Sr2FeVO6 in P4/mmm; r2SCAN+U; mean Sr Bader volume: 15.3 Å3; mean Fe Bader volume: 7.1 Å3; mean V Bader volume: 6.2 Å3; mean O Bader volume: 12.1 Å3